DFT results

Calculations on monoclinic Au1 Bi1 Ca1 Se3 in P2<sub>1</sub>/m, no. 11 with r2SCAN+rVV10 yield a lightness (L*) of 69, a CIELAB a* of -1, a CIE 1976 b* coordinate of -5 and a CIELAB chroma C* of 5.
With DFT-r2SCAN, we obtain for rhombohedral Ag1 K2 Pd3 in R-3m, no. 166 a lightness (L*) of 77, a CIELAB a* of 0.00, a CIE 1976 b* coordinate of 4 and a CIELAB chroma C* of 4.
Calculations on orthorhombic Co1 Fe1 Ni1 Pt1 in Pmmm, no. 47 with DFT-r2SCAN yield a lightness (L*) of 84, a CIELAB a* of 1, a CIE 1976 b* coordinate of -1 and a CIELAB chroma C* of 1.
Calculations on Ni3Au2Al2 in R-3m with DFT-r2SCAN yield a lightness (L*) of 79, a CIELAB a* of 0.00, a CIE 1976 b* coordinate of 13 and a CIELAB chroma C* of 13.
With DFT-r2SCAN, we obtain for cubic Al1 Mo6 Si1 in Pm-3, no. 200 a lightness (L*) of 81, a CIELAB a* of -1, a CIE 1976 b* coordinate of 2 and a CIELAB chroma C* of 2.
With DFT-r2SCAN, we obtain for Zr3PdPt2ZnIn2 in Amm2 a lightness (L*) of 79, a CIELAB a* of -1, a CIE 1976 b* coordinate of 3 and a CIELAB chroma C* of 3.
With DFT-r2SCAN, we obtain for monoclinic Al1 Ge1 Zr2 in P2<sub>1</sub>/m, no. 11 a lightness (L*) of 74, a CIELAB a* of 0.00, a CIE 1976 b* coordinate of 1 and a CIELAB chroma C* of 1.
With DFT-r2SCAN, we obtain for cubic Ir4 Sc11 in Fm-3m, no. 225 a lightness (L*) of 73, a CIELAB a* of 0.00, a CIE 1976 b* coordinate of 0.00 and a CIELAB chroma C* of 0.00.
Calculations on trigonal C1 Hf4 N1 Sn2 in P-3m1, no. 164 with DFT-r2SCAN yield a lightness (L*) of 75, a CIELAB a* of 1, a CIE 1976 b* coordinate of -3 and a CIELAB chroma C* of 3.
With DFT-r2SCAN, we obtain for tetragonal Co1 Rh1 W2 in P4/mmm, no. 123 a lightness (L*) of 82, a CIELAB a* of -1, a CIE 1976 b* coordinate of 3 and a CIELAB chroma C* of 3.
With DFT-r2SCAN, we obtain for ScV2 in I4/mmm a lightness (L*) of 78, a CIELAB a* of 0.00, a CIE 1976 b* coordinate of -1 and a CIELAB chroma C* of 1.
Calculations on tetragonal As4 La2 Rh3 Ru1 in P-4m2, no. 115 with DFT-r2SCAN yield a lightness (L*) of 74, a CIELAB a* of 2, a CIE 1976 b* coordinate of 6 and a CIELAB chroma C* of 6.
Calculations on tetragonal Al2 Ca1 Pt2 in P4/nmm, no. 129 with DFT-r2SCAN yield a lightness (L*) of 86, a CIELAB a* of 0.00, a CIE 1976 b* coordinate of 9 and a CIELAB chroma C* of 9.
Calculations on Pd2Cu2Ag3 in Cmmm with DFT-r2SCAN yield a lightness (L*) of 82, a CIELAB a* of 2, a CIE 1976 b* coordinate of 3 and a CIELAB chroma C* of 4.
Calculations on triclinic Ni1 P4 Si4 in P1, no. 1 with DFT-r2SCAN yield a lightness (L*) of 72, a CIELAB a* of -1, a CIE 1976 b* coordinate of 0.00 and a CIELAB chroma C* of 1.
With DFT-r2SCAN, we obtain for rhombohedral La1 Mg2 Pd4 Zn1 in R-3m, no. 166 a lightness (L*) of 82, a CIELAB a* of 4, a CIE 1976 b* coordinate of 10 and a CIELAB chroma C* of 11.
Calculations on Sc5PdPt2 in Pbam with DFT-r2SCAN yield a lightness (L*) of 74, a CIELAB a* of 3, a CIE 1976 b* coordinate of 13 and a CIELAB chroma C* of 13.
With DFT-r2SCAN, we obtain for rhombohedral Ca2 Ge1 Pd3 in R-3m, no. 166 a lightness (L*) of 83, a CIELAB a* of -2, a CIE 1976 b* coordinate of 10 and a CIELAB chroma C* of 10.
Calculations on tetragonal Ca1 Ir1 Rh1 Sn2 in P4/nmm, no. 129 with DFT-r2SCAN yield a lightness (L*) of 80, a CIELAB a* of 1, a CIE 1976 b* coordinate of 7 and a CIELAB chroma C* of 8.
Calculations on tetragonal Ag1 Mg8 in I4/mmm, no. 139 with DFT-r2SCAN yield a lightness (L*) of 96, a CIELAB a* of 0.00, a CIE 1976 b* coordinate of 0.00 and a CIELAB chroma C* of 0.00.
Calculations on orthorhombic Au6 La5 Y1 in Immm, no. 71 with DFT-r2SCAN yield a lightness (L*) of 84, a CIELAB a* of -10, a CIE 1976 b* coordinate of 16 and a CIELAB chroma C* of 19.
Calculations on cubic Eu1 Zn13 in Fm-3c, no. 226 with DFT-r2SCAN yield a lightness (L*) of 86, a CIELAB a* of 0.00, a CIE 1976 b* coordinate of -1 and a CIELAB chroma C* of 1.
With DFT-r2SCAN, we obtain for orthorhombic B2 Cu1 Hf2 in Cmmm, no. 65 a lightness (L*) of 69, a CIELAB a* of 2, a CIE 1976 b* coordinate of 3 and a CIELAB chroma C* of 3.
With DFT-r2SCAN, we obtain for orthorhombic Hf1 P1 Te1 in Immm, no. 71 a lightness (L*) of 68, a CIELAB a* of 1, a CIE 1976 b* coordinate of -1 and a CIELAB chroma C* of 2.